Simulation summary

We ran GGA-PBEsol on a substitutional Fe impurity at the Co site in Co$_2$CuSi$_2$ [#127] (1/12 substitution) and found that its substitution energy is 0.23 eV.
We ran GGA-PBEsol on S substituting for I (site 1 of 3) in CsBe2I5 [C2] (1 in 20) and found that its substitution energy is 1.42 eV.